DFT results

* amorphous Ga-Zn oxide (Ga:Zn = 2:1), O atom (bonded to 2 Ga and 1 Zn; 2.94 Å from the defect) at an O vacancy (charge 0; the missing O was bonded to 2 Ga and 1 Zn; nearest metals Ga at 1.2 Å, Ga at 1.5 Å, Zn at 2.7 Å, Ga at 3.5 Å and Zn at 3.6 Å): LAK on r2SCAN geometries (remark: such values missed their lab check; a learned potential made the glass; includes a lasting rearrangement of the glass) ¹⁷O C_Q 4.96 MHz
* amorphous InGaZnO4 with 6.9 OH per nm², band of the Al-O stretch of OH bonded to Al (mixed with the Al-O stretch of O bonded to Al, Ga and Zn; the higher in wavenumber of 2 such; one mode per cell) at the reacting site after the step O-AlMe(OiPr)* + H2O → O-Al(OH)(OiPr)* + CH4 (earlier: AlMe2(OiPr) monomer binds at O-H and loses Me as CH4), 1.2 nm² cell: r2SCAN+rVV10 (remark: such values missed their lab check in r2SCAN+rVV10; one small patch, and a learned potential made the glass; the product may have lower forms) wave number (harmonic) 908 cm⁻¹, harmonic band position after H → D exchange 901 cm⁻¹
* boundary diffusion of the substitutional-Ge/Al-site-vacancy pair along the Σ3 (112) symmetric tilt boundary with [11̄0] tilt axis in CsCl-type IrAl: PBEsol (remark: not checked against measurements) defect formation energy at the boundary minus that of the same defect in bulk IrAl -0.23 eV
* CH₃CH₂OH* → CH₂CH₂OH* + H* on ethylbenzene-precovered Mo(110) (1.7 molecules/nm²), 1.75 nm² cell, PhEt: ethylbenzene: r2SCAN+rVV10//rev-vdW-DF2 (remark: the same calculation in rev-vdW-DF2 missed its lab check on clean surfaces' barriers; the search may have missed a lower arrangement of the layer; the clean surface's cell may differ in width) ETS(covered) − ETS(clean), both relative to the gas phase 0.32 eV